- CuAuIn₂S₄ [Fmm2]: r²SCAN B/G 2.86, longitudinal elastic wave velocity (vl) 3.74 km s⁻¹, transverse elastic wave velocity vt 1.83 km s⁻¹, average sound velocity 2.05 km s⁻¹, θ_Debye 216 K, minimum lattice thermal conductivity κ_min 0.51 W/m-K
- TaNbPt₁₄ [P4/mmm]: r²SCAN D(EF) with spin-orbit interaction 0.85 per eV per atom, cohesive energy Ec including the spin-orbit interaction 5.77 eV per atom
- C₁₂H₁₆O₇ [P-1]: r²SCAN+rVV10 conduction-band effective mass 12.00 m0
- MoNiRu [Cmcm]: r²SCAN elastic tensor component C44 113 GPa, elastic tensor component C55 116 GPa, elastic tensor component C66 94.2 GPa
- C₁₀H₁₄ClN₅O₄ [P2₁/m]: r²SCAN+rVV10 conduction-band effective mass 12.00 m0
- LaY₄Ag₅ [P4/mmm]: r²SCAN elastic tensor component C11 95.6 GPa, elastic tensor component C12 53.2 GPa, elastic tensor component C13 53.8 GPa, elastic tensor component C33 102 GPa, elastic tensor component C44 30.5 GPa, elastic tensor component C66 34.3 GPa
- Au₂AgSb [Pmc2₁]: r²SCAN ε2^inter(3 eV) 9.2, ε2^inter(5 eV) 5.3
- Hf₂Pd₂InBi [I-42d]: r²SCAN shifted to the HSE06 gap + spin-orbit coupling n(0) 4.49, optical dielectric constant 20.2, n at 589 nm 4.87, zero-frequency electronic birefringence Δn(0) 0.035, optical birefringence at 589 nm 0.216, direct absorption onset at α = 1 μm⁻¹ 0.96 eV
- La₂PtGa [P2₁/m]: r²SCAN average Bader charge of La 1.38 e, average Bader charge of Pt -1.77 e, average Bader charge of Ga -0.99 e
- GaAlCrF₆ [C2]: HSE06 theoretical band gap Eg 4.23 eV
- Pd₃Au₄Al₄ [Immm]: r²SCAN first-neighbor distance r(Au–Al) 2.60 Å, first-neighbor distance r(Pd–Al) 2.61 Å
- Y₅Se [Cm]: r²SCAN electron count per formula unit in the interstitial region 0.27